Computed values

## cubic IrSi2(111) (space group Fm-3m, no. 225), 6.6 Å slab
PBEsol results
surface energy: 1.14 J/m²